Simulation summary

[DFT (LDA)] magnesium oxide MgO [I4/mmm], +0.8% biaxial strain in the (001) plane: computed largest eigenvalue gap in the neighborhood of the Fermi level = 4.242 eV, computed HOMO-LUMO energy gap ΔE_HL = 4.242 eV [measured: unstrained MgO (phase not stated): band gap 7.8 eV (bulk value, approximate)]
[PET-OMat-S (machine-learned potential)] Mo-Cu-Ni-Al compound Mo2CuNiAl8 [P4/mmm], neutral antisite Ni on the Mo sublattice (Ni_Mo) (next to 8 Al and 2 Cu), relative to the pure elements, supercell of 24 atoms: E_form = 0.46 eV